tetragonal CuZn3Co4V4 (I4mm, tetragonal) | r2SCAN meta-GGA | density of states within about 0.4 eV of the Fermi level 0.546 states/eV per atom
tetragonal Sn2TiMnLa (I-4m2, tetragonal) | PBEsol+DMFT | largest lasting moment of a d shell in the paramagnet 3.149 μB | largest instantaneous moment of a d shell 3.398 μB
tetragonal oxygen (P42/mnm, tetragonal), P = 4 GPa | HSE06+D3 | calculated band gap 3.01 eV
KAgCl3 (C2/c) | PET-OMat-S (machine-learned potential) (remark: doubtful: it relaxed to a cell whose proportions differ from the given one's by over 8%) | energy of formation -1.20 eV/atom